DFT results

crystal	symmetry	case	theory	remark	result
Pb7STe6	R-3m	at 4 GPa	DFT (r2SCAN)	-	atomic volume 31 Å^3/atom
PbTiGeO5	C2/c, No. 15	-	MS2	-	average electron effective mass 1.25 m₀
C3H5N3O4	Cc, No. 9	under 6 GPa pressure	DD-r2SCANH	-	calculated VBM–CBM gap 6.2 eV
AlIn	Amm2	-	GAM	-	near-Fermi-level density of states (DOS, window half-width ≈ 0.4 eV) 0.452 states/eV per atom; relative energy E_rel (reference: Pmma ordering) 27.64 meV per atom
Ni2Cu2InSn	P-6m2, No. 187	-	DFT (r2SCAN)	-	ρ_calc 9.309 g/cc; average distance from each atom to its closest neighbor 2.537 Å; lattice parameter along the a axis 4.334 Å; lattice parameter c 5.241 Å; Sn-site bond length averaged over the 11 nearest neighbours 2.702 Å
monoclinic benzene (C6H6)	-	-	HSE06+D3	doubtful	directional harmonic mean hole mass ⟨1/mh*⟩⁻¹ 2.571 m₀
GaSeCl	Pmmn, No. 59	-	DFT (LDA)	doubtful: it includes the strain energy of another functional's geometry	formation energy per atom -0.8 eV per atom
CuPbS3	P2_1/m, No. 11	using the CuGeS3 cell parameters	r2SCAN+rVV10	doubtful: a control may not isolate what it is meant to, or may not be quite as described	near-Fermi-level density of states (DOS, window half-width ≈ 0.2 eV) 0.292 states/eV per atom